DFT results

## 3R-WS2 (space group R3m), +4.5% shear strain between [1-100] and [11-20]
HSE06+D3(BJ) results
computed bandgap energy: 1.56 eV
experiment: unstrained WS2 (3R, R3m): optical gap 2.07 eV

## MoAu2Cu (space group P4mm)
PBEsol+DMFT results
computed bandgap energy: 0.00 eV

## YVO4 (space group Cmcm)
GGA-PBEsol results
computed bandgap energy: 3.27 eV
experiment: YVO4 (I41/amd): band gap 3.8 eV

## MgNiPtZn (space group F-43m)
rMS-RPBEl results
computed bandgap energy: 0.00 eV

## KNaPb2Br6 (space group R3)
r2SCAN+rVV10 results
computed bandgap energy: 3.14 eV

## Pb3SeO4I2 (space group Amm2)
HSE results
computed bandgap energy: 2.16 eV

## 6H-carborundum (space group P63mc), P = 7.5 GPa
GFN1-xTB (tight binding) results
computed bandgap energy: 2.26 eV
experiment: SiC (6H, P63mc) at ambient pressure: band gap 3.0 eV (300 K)

## Rb2TlI3 (space group Immm)
DD-RSH-CAM results
computed bandgap energy: 5.23 eV

## BaAg2SnS4 (space group I222), uniaxial strain ∥ [010]: -1.2%
HSE results
computed bandgap energy: 1.40 eV
experiment: unstrained BaAg2SnS4 (orthorhombic, I222): band gap 1.88 eV (single crystal)

## Lu3CuO6 (space group P-1), +3% uniaxial deformation along [100], cell otherwise fixed
GGA-PBEsol results
remark: doubtful: two programs disagree under PBEsol
computed bandgap energy: 0.39 eV

## Au2Ge2BiSb (space group Pm), +1% uniaxial strain along [001]
TM results
computed bandgap energy: 0.00 eV

## Ca2H2O2ClBr (space group P3m1)
r2SCAN+SOC results
computed bandgap energy: 5.04 eV

## YNiZn4 (space group P-6m2)
SCAN results
computed bandgap energy: 0.00 eV

## tristrontium dinitride (space group P-3m1)
HSE results
computed bandgap energy: 0.00 eV

## NaGaO2 (space group I-42d), -2% biaxial strain in the (100) plane
RS-DDH results
computed bandgap energy: 6.02 eV

## Pb2Ge3C (space group Cm), on the lattice of Sn2Ge3C
HSE results
computed bandgap energy: 0.00 eV